DFT results

formula & system & functional & remark & nuclear quadrupole coupling constant C_Q of ¹⁷O [MHz] \\
\hline
amorphous phase of InGaZnO$_{4}$ (3 K/ps quench) & O atom (bonded to 2 In, 1 Ga and 1 Zn at 2.12 to 2.19 Å), non-defective cell, melt-quench realization 8 & HSE06 on r²SCAN geometries & such values missed their lab check; a learned potential made the glass & -2.23 \\